First-principles data

Within r²SCAN+rVV10, Pnma Cr3C2(001) on P63/mcm Zr5Al3C(10-10) is found to have an ideal work of separation of 3.88 J/m^2, a shortest nearest-neighbor distance across the interface of 2.11 angstrom and a ΔΦ (Cr3C2 relative to Zr5Al3C) of 0.0342 eV.